Calculated properties

formula	system	method	deformation energy of the sheet [eV]
one Ni atom on a free-standing trigonal-prismatic (1H) WSe$_{2}$ monolayer missing two adjacent Se atoms from its upper face	transition state for permeation through the layer	r²SCAN+rVV10	4.06